Relaxed structures from a DFT study of HCOOH adsorbed on Ru(0001) precovered with 4.9 C2H5 per nm²

They can include metastable forms and reference structures, such as a clean host or a free molecule. Learned potentials proposed many of the starting structures, and made any amorphous part.

A slab (C11H27O2Ru64), relaxed in rev-vdW-DF2 with the first 32 atoms held:
104
Lattice="10.8425 0 0 -5.4212 9.3898 0 0 0 25" pbc="T T F"
Ru 0 1.565 6
Ru 2.711 1.565 6
Ru 5.421 1.565 6
Ru 8.132 1.565 6
Ru -1.355 3.912 6
Ru 1.355 3.912 6
Ru 4.066 3.912 6
Ru 6.777 3.912 6
Ru -2.711 6.26 6
Ru 0 6.26 6
Ru 2.711 6.26 6
Ru 5.421 6.26 6
Ru -4.066 8.607 6
Ru -1.355 8.607 6
Ru 1.355 8.607 6
Ru 4.066 8.607 6
Ru 1.355 0.783 8.138
Ru 4.066 0.783 8.138
Ru 6.777 0.783 8.138
Ru 9.487 0.783 8.138
Ru 0 3.13 8.138
Ru 2.711 3.13 8.138
Ru 5.421 3.13 8.138
Ru 8.132 3.13 8.138
Ru -1.355 5.477 8.138
Ru 1.355 5.477 8.138
Ru 4.066 5.477 8.138
Ru 6.777 5.477 8.138
Ru -2.711 7.825 8.138
Ru 0 7.825 8.138
Ru 2.711 7.825 8.138
Ru 5.421 7.825 8.138
Ru -4.056 8.612 10.25
Ru 0.015 1.557 10.25
Ru 2.693 1.557 10.251
Ru 5.442 1.575 10.266
Ru 8.121 1.558 10.273
Ru -1.336 3.904 10.259
Ru 1.344 3.903 10.26
Ru 4.095 3.917 10.25
Ru 6.78 3.918 10.263
Ru 2.731 6.248 10.265
Ru 5.428 6.243 10.284
Ru -2.702 6.263 10.296
Ru -0.006 6.262 10.288
Ru -1.355 8.6 10.274
Ru 1.355 8.619 10.278
Ru 4.066 8.613 10.254
Ru 4.069 0.786 12.311
Ru 9.485 0.79 12.293
Ru 2.719 3.14 12.303
Ru 8.11 3.107 12.316
Ru 1.358 5.481 12.295
Ru -2.7 7.846 12.315
Ru -0.024 7.822 12.329
Ru 2.721 7.795 12.319
Ru 5.445 7.844 12.291
Ru 6.774 0.729 12.407
Ru 1.329 0.763 12.387
Ru 5.335 3.11 12.372
Ru -0.068 3.154 12.365
Ru -1.351 5.454 12.369
Ru 4.017 5.531 12.378
Ru 6.766 5.495 12.392
C 4.14 2.529 14.074
H 3.012 2.847 14.138
H 4.04 1.397 14.231
C -0.76 3.933 14.265
H -0.986 5.054 14.325
C 3.353 6.406 14.265
H 3.095 7.522 14.274
H 7.976 3.159 14.384
H -2.273 6.869 14.362
C 6.88 0.389 14.542
C 1.286 0.631 14.547
H 1.271 5.699 14.482
O 6.62 5.484 14.585
H 0.355 7.863 14.62
H 5.663 8.1 14.638
H 7.909 0.065 14.771
H 4.293 6.412 14.842
H 2.282 0.267 14.852
H 1.169 1.653 14.945
H 0.165 3.874 14.865
H 10.042 0.109 14.971
H 6.782 1.391 14.982
C 8.948 3.188 14.957
C 2.24 5.702 15.038
C -5.202 9.105 15.122
H 9.222 2.146 15.169
C 0.467 8.818 15.19
H 2.486 4.659 15.269
H -0.544 9.241 15.277
C 4.679 3.07 15.409
H 4.686 4.167 15.4
O -2.532 6.799 15.37
C 7.244 6.048 15.491
H 5.711 2.741 15.587
H 8.653 3.667 15.912
H 2.004 6.221 15.987
H 0.785 8.513 16.207
H -5.075 8.925 16.209
H 4.063 2.721 16.258
H 6.912 5.945 16.54

A slab (C11H27O2Ru64), relaxed in rev-vdW-DF2 with the first 32 atoms held:
104
Lattice="10.8425 0 0 -5.4212 9.3898 0 0 0 25" pbc="T T F"
Ru 0 1.565 6
Ru 2.711 1.565 6
Ru 5.421 1.565 6
Ru 8.132 1.565 6
Ru -1.355 3.912 6
Ru 1.355 3.912 6
Ru 4.066 3.912 6
Ru 6.777 3.912 6
Ru -2.711 6.26 6
Ru 0 6.26 6
Ru 2.711 6.26 6
Ru 5.421 6.26 6
Ru -4.066 8.607 6
Ru -1.355 8.607 6
Ru 1.355 8.607 6
Ru 4.066 8.607 6
Ru 1.355 0.783 8.138
Ru 4.066 0.783 8.138
Ru 6.777 0.783 8.138
Ru 9.487 0.783 8.138
Ru 0 3.13 8.138
Ru 2.711 3.13 8.138
Ru 5.421 3.13 8.138
Ru 8.132 3.13 8.138
Ru -1.355 5.477 8.138
Ru 1.355 5.477 8.138
Ru 4.066 5.477 8.138
Ru 6.777 5.477 8.138
Ru -2.711 7.825 8.138
Ru 0 7.825 8.138
Ru 2.711 7.825 8.138
Ru 5.421 7.825 8.138
Ru 6.785 3.92 10.234
Ru -2.72 6.248 10.245
Ru 2.697 6.244 10.25
Ru 0.01 1.555 10.287
Ru 2.7 1.557 10.267
Ru 5.437 1.576 10.261
Ru 8.134 1.579 10.287
Ru -1.355 3.904 10.284
Ru 1.359 3.913 10.277
Ru 4.087 3.905 10.261
Ru 0.013 6.248 10.261
Ru 5.444 6.249 10.255
Ru -4.07 8.61 10.275
Ru -1.345 8.597 10.28
Ru 1.348 8.587 10.27
Ru 4.083 8.613 10.277
Ru 6.759 0.742 12.325
Ru 4.069 0.804 12.289
Ru 2.74 3.136 12.312
Ru 0.014 3.16 12.318
Ru -1.351 5.481 12.336
Ru 4.084 5.497 12.321
Ru -2.731 7.795 12.327
Ru 2.746 7.805 12.307
Ru 5.429 7.817 12.304
Ru 1.342 0.755 12.388
Ru 9.465 0.801 12.36
Ru 5.374 3.102 12.355
Ru 8.173 3.088 12.38
Ru 1.429 5.503 12.385
Ru 6.831 5.486 12.374
Ru 0.048 7.877 12.383
C -2.817 6.179 14.048
C 4.196 2.492 14.065
C 2.63 5.988 14.137
H 4.001 1.371 14.196
H 3.107 2.892 14.179
H 3.716 5.577 14.218
H -1.719 5.8 14.192
H -2.662 7.328 14.183
H 6.284 0.436 14.297
H 9.13 1.137 14.279
C 8.854 2.258 14.266
H 2.818 7.085 14.331
C 0.534 8.726 14.334
H 5.122 8.771 14.356
H 0.051 3.121 14.52
O 1.58 0.832 14.596
H 1.437 8.223 14.705
H 7.905 2.219 14.83
C -0.916 2.99 15.07
H -1.488 9.075 15.176
C 4.846 2.917 15.392
H -1.245 3.998 15.355
H 4.954 4.009 15.44
H 1.86 4.349 15.369
H 7.254 4.682 15.432
C 1.939 5.445 15.4
C 7.338 5.775 15.365
H 6.325 6.198 15.412
C -0.521 8.628 15.446
O 5.358 8.85 15.371
C 0.976 0.246 15.502
H 5.851 2.478 15.493
H 0.917 5.846 15.481
H -0.71 7.567 15.675
H -0.648 2.445 15.996
H -2.938 6.135 16.246
H 4.244 2.589 16.259
H 2.493 5.727 16.314
H -0.169 9.109 16.378
H 1.304 0.353 16.551

A slab (C11H27O2Ru64), relaxed in rev-vdW-DF2 with the first 32 atoms held:
104
Lattice="10.8425 0 0 -5.4212 9.3898 0 0 0 25" pbc="T T F"
Ru 0 1.565 6
Ru 2.711 1.565 6
Ru 5.421 1.565 6
Ru 8.132 1.565 6
Ru -1.355 3.912 6
Ru 1.355 3.912 6
Ru 4.066 3.912 6
Ru 6.777 3.912 6
Ru -2.711 6.26 6
Ru 0 6.26 6
Ru 2.711 6.26 6
Ru 5.421 6.26 6
Ru -4.066 8.607 6
Ru -1.355 8.607 6
Ru 1.355 8.607 6
Ru 4.066 8.607 6
Ru 1.355 0.783 8.138
Ru 4.066 0.783 8.138
Ru 6.777 0.783 8.138
Ru 9.487 0.783 8.138
Ru 0 3.13 8.138
Ru 2.711 3.13 8.138
Ru 5.421 3.13 8.138
Ru 8.132 3.13 8.138
Ru -1.355 5.477 8.138
Ru 1.355 5.477 8.138
Ru 4.066 5.477 8.138
Ru 6.777 5.477 8.138
Ru -2.711 7.825 8.138
Ru 0 7.825 8.138
Ru 2.711 7.825 8.138
Ru 5.421 7.825 8.138
Ru 2.695 1.549 10.25
Ru 2.702 6.245 10.249
Ru 0.014 1.555 10.251
Ru 5.44 1.573 10.264
Ru 8.121 1.56 10.274
Ru -1.334 3.904 10.261
Ru 1.339 3.906 10.258
Ru 4.096 3.915 10.264
Ru 6.783 3.916 10.266
Ru 5.438 6.248 10.286
Ru -2.702 6.26 10.299
Ru 0.002 6.252 10.283
Ru -4.062 8.606 10.252
Ru -1.36 8.603 10.273
Ru 1.353 8.618 10.274
Ru 4.065 8.611 10.26
Ru 4.064 0.78 12.311
Ru 9.485 0.791 12.294
Ru 2.717 3.119 12.295
Ru 8.114 3.11 12.318
Ru 4.053 5.487 12.322
Ru -2.704 7.835 12.314
Ru -0.03 7.82 12.327
Ru 2.709 7.809 12.305
Ru 5.431 7.836 12.304
Ru 1.321 0.743 12.388
Ru 6.773 0.73 12.401
Ru 5.34 3.087 12.371
Ru -0.056 3.159 12.365
Ru -1.329 5.451 12.374
Ru 1.421 5.504 12.36
Ru 6.773 5.493 12.391
C 4.121 2.511 14.073
H 2.995 2.842 14.136
C 2.603 6.113 14.098
H 4.008 1.381 14.233
C -0.765 3.94 14.247
H 3.715 5.764 14.183
H 2.727 7.243 14.242
H -0.972 5.068 14.312
H 7.965 3.167 14.374
H -2.298 6.823 14.361
C 6.886 0.35 14.53
C 1.261 0.532 14.542
O 6.575 5.48 14.588
H 0.284 7.866 14.575
H 5.528 8.041 14.585
H 2.482 9.369 14.745
H 2.244 0.133 14.844
H 0.16 3.872 14.84
C 8.94 3.205 14.944
H 10.003 0.099 14.989
H 6.83 1.347 14.991
H 1.174 1.552 14.957
C 5.58 9.036 15.101
H 9.215 2.166 15.171
C 0.44 8.806 15.164
H -0.553 9.265 15.269
C 4.662 3.046 15.41
H 4.658 4.144 15.413
C 2.024 5.626 15.438
O -2.56 6.77 15.37
H 2.057 4.528 15.492
C 7.202 6.04 15.494
H 5.699 2.726 15.578
H 0.98 5.941 15.561
H 8.643 3.697 15.893
H 0.754 8.463 16.17
H 5.721 8.806 16.177
H 4.054 2.686 16.259
H 2.601 6.023 16.293
H 6.86 5.956 16.541

A slab (C11H27O2Ru64), relaxed in rev-vdW-DF2 with the first 32 atoms held:
104
Lattice="10.8425 0 0 -5.4212 9.3898 0 0 0 25" pbc="T T F"
Ru 0 1.565 6
Ru 2.711 1.565 6
Ru 5.421 1.565 6
Ru 8.132 1.565 6
Ru -1.355 3.912 6
Ru 1.355 3.912 6
Ru 4.066 3.912 6
Ru 6.777 3.912 6
Ru -2.711 6.26 6
Ru 0 6.26 6
Ru 2.711 6.26 6
Ru 5.421 6.26 6
Ru -4.066 8.607 6
Ru -1.355 8.607 6
Ru 1.355 8.607 6
Ru 4.066 8.607 6
Ru 1.355 0.783 8.138
Ru 4.066 0.783 8.138
Ru 6.777 0.783 8.138
Ru 9.487 0.783 8.138
Ru 0 3.13 8.138
Ru 2.711 3.13 8.138
Ru 5.421 3.13 8.138
Ru 8.132 3.13 8.138
Ru -1.355 5.477 8.138
Ru 1.355 5.477 8.138
Ru 4.066 5.477 8.138
Ru 6.777 5.477 8.138
Ru -2.711 7.825 8.138
Ru 0 7.825 8.138
Ru 2.711 7.825 8.138
Ru 5.421 7.825 8.138
Ru 8.131 1.585 10.247
Ru 6.781 3.916 10.236
Ru 2.704 6.258 10.242
Ru 0.012 1.54 10.273
Ru 2.697 1.555 10.268
Ru 5.432 1.567 10.266
Ru -1.37 3.902 10.256
Ru 1.368 3.916 10.264
Ru 4.075 3.904 10.279
Ru -2.719 6.258 10.282
Ru 0.024 6.264 10.271
Ru 5.436 6.258 10.278
Ru -4.057 8.595 10.279
Ru -1.341 8.583 10.281
Ru 1.343 8.59 10.284
Ru 4.083 8.6 10.258
Ru 4.068 0.78 12.299
Ru 6.792 0.794 12.32
Ru 9.467 0.81 12.298
Ru 0.01 3.14 12.288
Ru 2.731 3.132 12.319
Ru 6.776 5.45 12.324
Ru -1.369 5.469 12.329
Ru 4.064 5.467 12.31
Ru -2.742 7.778 12.325
Ru 2.723 7.805 12.321
Ru 1.338 0.748 12.381
Ru 5.356 3.092 12.376
Ru 8.094 3.09 12.37
Ru 1.286 5.424 12.372
Ru -0.047 7.83 12.431
Ru 5.35 7.781 12.402
C 8.208 1.787 14.092
C 4.162 2.428 14.08
H -0.008 3.49 14.148
C 0.195 4.638 14.076
H 9.08 1.03 14.191
H 7.296 1.106 14.241
H 3.978 1.296 14.197
H 3.077 2.832 14.188
C 4.151 7.628 14.227
H 3.002 7.83 14.2
H -0.857 5.055 14.26
H 3.939 5.434 14.448
H -3.996 8.016 14.358
O 1.299 1.008 14.58
C -0.509 7.95 14.567
H -1.46 8.499 14.675
H 4.462 8.493 14.837
H -0.755 6.919 14.855
C 4.303 6.332 15.015
H 5.355 6.142 15.271
H 6.041 0.221 15.438
C 8.33 2.599 15.398
C 4.796 2.809 15.429
H 7.64 3.453 15.41
H 1.91 4.316 15.378
C 0.973 4.89 15.38
O -3.895 8.276 15.369
C 1.425 0.182 15.494
H -1.493 2.995 15.498
H 5.023 3.88 15.483
H 1.226 5.95 15.493
H 1.482 8.069 15.508
H 5.735 2.265 15.576
C 0.484 8.529 15.574
H 3.701 6.327 15.945
H 8.128 1.97 16.285
H 4.128 2.553 16.273
H 0.386 4.584 16.266
H 1.465 0.519 16.544
H 0.121 8.376 16.609

A slab (C11H27O2Ru64), relaxed in rev-vdW-DF2 with the first 32 atoms held:
104
Lattice="10.8425 0 0 -5.4212 9.3898 0 0 0 25" pbc="T T F"
Ru 0 1.565 6
Ru 2.711 1.565 6
Ru 5.421 1.565 6
Ru 8.132 1.565 6
Ru -1.355 3.912 6
Ru 1.355 3.912 6
Ru 4.066 3.912 6
Ru 6.777 3.912 6
Ru -2.711 6.26 6
Ru 0 6.26 6
Ru 2.711 6.26 6
Ru 5.421 6.26 6
Ru -4.066 8.607 6
Ru -1.355 8.607 6
Ru 1.355 8.607 6
Ru 4.066 8.607 6
Ru 1.355 0.783 8.138
Ru 4.066 0.783 8.138
Ru 6.777 0.783 8.138
Ru 9.487 0.783 8.138
Ru 0 3.13 8.138
Ru 2.711 3.13 8.138
Ru 5.421 3.13 8.138
Ru 8.132 3.13 8.138
Ru -1.355 5.477 8.138
Ru 1.355 5.477 8.138
Ru 4.066 5.477 8.138
Ru 6.777 5.477 8.138
Ru -2.711 7.825 8.138
Ru 0 7.825 8.138
Ru 2.711 7.825 8.138
Ru 5.421 7.825 8.138
Ru 4.055 3.889 10.247
Ru 6.788 3.907 10.245
Ru -2.717 6.243 10.242
Ru 5.431 6.259 10.245
Ru 0.01 1.558 10.283
Ru 2.711 1.569 10.255
Ru 5.418 1.564 10.271
Ru 8.149 1.57 10.28
Ru -1.355 3.909 10.279
Ru 1.375 3.903 10.29
Ru 0.016 6.254 10.281
Ru 2.714 6.274 10.276
Ru -4.064 8.611 10.275
Ru -1.356 8.612 10.263
Ru 1.378 8.593 10.264
Ru 4.073 8.608 10.278
Ru 6.783 0.776 12.297
Ru 0.032 3.144 12.318
Ru 5.437 3.129 12.325
Ru -1.364 5.475 12.33
Ru 1.376 5.474 12.332
Ru 4.092 5.465 12.306
Ru -2.745 7.787 12.308
Ru 5.425 7.812 12.303
Ru -0.015 7.852 12.318
Ru 4.123 0.733 12.35
Ru 1.382 0.775 12.381
Ru 9.482 0.792 12.364
Ru 2.798 3.146 12.38
Ru 8.203 3.082 12.371
Ru 6.844 5.498 12.35
Ru 2.715 7.779 12.409
C 4.001 3.801 14.068
C -2.861 6.143 14.089
H 5.117 3.449 14.168
H 4.138 4.939 14.211
H -1.772 5.769 14.227
H -2.731 7.276 14.243
H -0.337 8.154 14.23
C -0.626 9.271 14.23
H 9.202 1.184 14.301
C 8.969 2.311 14.257
H 5.159 8.821 14.344
H 6.839 0.699 14.46
H 0.203 3.146 14.464
H 1.526 5.505 14.486
C 2.711 7.394 14.549
O 1.626 0.843 14.56
H 8.031 2.339 14.839
H 3.724 7.025 14.775
H -1.573 9.233 14.795
C 5.88 0.6 15.025
C -0.766 3.036 15.022
H 2.629 8.373 15.046
C 1.69 6.42 15.124
H 5.572 1.615 15.308
H -1.076 4.051 15.304
H 0.697 6.866 15.267
H 3.382 2.233 15.443
C 3.398 3.329 15.404
H 7.138 4.576 15.358
C 7.249 5.67 15.36
H 6.242 6.112 15.406
O 5.409 8.874 15.356
C 1.033 0.263 15.476
H 2.361 3.673 15.509
H 6.16 0.051 15.944
H -0.488 2.495 15.948
H 2.015 6.007 16.099
H 3.976 3.712 16.265
H -3.049 5.962 16.277
H 1.376 0.371 16.52

A slab (C10H25Ru64), relaxed in rev-vdW-DF2 with the first 32 atoms held:
99
Lattice="10.8425 0 0 -5.4212 9.3898 0 0 0 25" pbc="T T F"
Ru 0 1.565 6
Ru 2.711 1.565 6
Ru 5.421 1.565 6
Ru 8.132 1.565 6
Ru -1.355 3.912 6
Ru 1.355 3.912 6
Ru 4.066 3.912 6
Ru 6.777 3.912 6
Ru -2.711 6.26 6
Ru 0 6.26 6
Ru 2.711 6.26 6
Ru 5.421 6.26 6
Ru -4.066 8.607 6
Ru -1.355 8.607 6
Ru 1.355 8.607 6
Ru 4.066 8.607 6
Ru 1.355 0.783 8.138
Ru 4.066 0.783 8.138
Ru 6.777 0.783 8.138
Ru 9.487 0.783 8.138
Ru 0 3.13 8.138
Ru 2.711 3.13 8.138
Ru 5.421 3.13 8.138
Ru 8.132 3.13 8.138
Ru -1.355 5.477 8.138
Ru 1.355 5.477 8.138
Ru 4.066 5.477 8.138
Ru 6.777 5.477 8.138
Ru -2.711 7.825 8.138
Ru 0 7.825 8.138
Ru 2.711 7.825 8.138
Ru 5.421 7.825 8.138
Ru 6.787 3.92 10.238
Ru -2.719 6.244 10.246
Ru 2.697 6.244 10.248
Ru 0.016 1.553 10.273
Ru 2.7 1.557 10.257
Ru 5.439 1.576 10.261
Ru 8.133 1.579 10.285
Ru -1.359 3.904 10.283
Ru 1.361 3.915 10.281
Ru 4.089 3.904 10.262
Ru 0.013 6.247 10.262
Ru 5.447 6.249 10.263
Ru -4.067 8.611 10.271
Ru -1.345 8.592 10.286
Ru 1.352 8.588 10.274
Ru 4.08 8.608 10.275
Ru 1.341 0.747 12.315
Ru 6.759 0.747 12.329
Ru 4.048 0.8 12.298
Ru 0.021 3.138 12.32
Ru 2.734 3.124 12.324
Ru -1.348 5.482 12.34
Ru 4.085 5.486 12.321
Ru -2.739 7.81 12.345
Ru 2.741 7.799 12.31
Ru 5.448 7.846 12.314
Ru 9.491 0.807 12.358
Ru 5.373 3.098 12.359
Ru 8.18 3.077 12.389
Ru 1.43 5.506 12.383
Ru 6.833 5.485 12.38
Ru 0.049 7.878 12.385
C -2.803 6.181 14.046
C 4.193 2.496 14.082
C 2.656 6.043 14.106
H 3.998 1.378 14.222
C 8.941 2.188 14.243
H 3.106 2.903 14.199
H 3.74 5.621 14.207
H -1.703 5.802 14.19
H -2.659 7.33 14.191
H 6.264 0.441 14.296
H 9.235 1.065 14.27
H 2.862 7.148 14.282
C 0.513 8.731 14.338
H 0.127 3.12 14.45
H 1.416 8.23 14.71
H 8.002 2.144 14.824
C -0.818 2.929 15.027
H -1.518 9.059 15.178
C 4.869 2.939 15.391
H -1.17 3.913 15.368
H 4.973 4.032 15.423
H 1.882 4.444 15.382
H 7.262 4.681 15.425
C 1.959 5.541 15.383
C 7.357 5.774 15.364
H 0.937 5.942 15.449
H 6.348 6.21 15.418
H 5.877 2.507 15.475
C -0.541 8.636 15.451
H -0.712 7.576 15.699
H -0.478 2.348 15.905
H -2.913 6.126 16.242
H 4.287 2.618 16.275
H 2.509 5.847 16.292
H -0.196 9.136 16.376
